First-principles data

PET-OMat-S (machine-learned potential) gives trigonal ZrNiZnAl [P-3m1] a formation energy of -0.45 eV/atom.
PET-OMat-S (machine-learned potential) predicts that orthorhombic BAl<sub>2</sub>PAs<sub>2</sub> [Immm] has a formation energy of 0.24 eV/atom.
DFT (PBEsol) gives AgPt2Zn2Ga2 [R-3m] a formation energy of -0.41 eV/atom.
MS1 predicts that tetragonal Cd<sub>2</sub>YSi<sub>2</sub> [I4/mmm] has a formation energy of -0.10 eV/atom.
r2SCAN+SOC gives tetragonal CdY<sub>2</sub>Ag [P4/mmm] a formation energy of -0.38 eV/atom.
hybrid DFT (HSE06) gives Ag2Sn [C2/c] (remark: doubtful: it includes the strain energy of another functional's geometry) a formation energy of 0.03 eV/atom.
DFT (PBEsol) predicts that GaAlP2 [P-4m2] has a formation energy of -0.49 eV/atom.
revTPSS gives monoclinic Re<sub>3</sub>S<sub>5</sub>Te [Cm] (remark: doubtful: it includes the strain energy of another functional's geometry) a formation energy of -0.22 eV/atom.
WC gives Mg3CdO4 [Pmmm] (remark: doubtful: it includes the strain energy of another functional's geometry) a formation energy of -2.28 eV/atom.
hybrid DFT (HSE06) predicts that monoclinic Li<sub>2</sub>In<sub>2</sub>STe<sub>3</sub> [C2] (remark: doubtful: it includes the strain energy of another functional's geometry) has a formation energy of -0.83 eV/atom.
SCAN+rVV10 gives monoclinic InGa<sub>2</sub>AlSb<sub>4</sub> [C2/m] a formation energy of 0.06 eV/atom.
BLYP gives Y8Ru2CoNi [P422] a formation energy of -0.34 eV/atom.